DFT results

compound, case, theory, remark, C_Q (e²qQ/h) of ¹⁷O [MHz]
a-InGaZnO4 (cooling rate 270 K/ps), "O atom (bonded to 1 In, 1 Ga and 2 Zn; 3.66 Å from the defect) at an O vacancy (charge 0; the missing O was bonded to 1 In and 2 Zn; nearest metals Zn at 1.4 Å, In at 1.7 Å, Zn at 1.8 Å, In at 3.2 Å and Zn at 3.5 Å)", LAK on r2SCAN geometries, such values missed their lab check; a learned potential made the glass; the structure isn't a minimum in HSE06, -2.79